r2SCAN+rVV10 run on Hg₄MgSe₅ in I4̄m2 finished: Bader partial charge averaged over Mg sites = 1.65 e, Bader partial charge averaged over Hg sites = 0.43 e, Bader partial charge averaged over Se sites = -0.67 e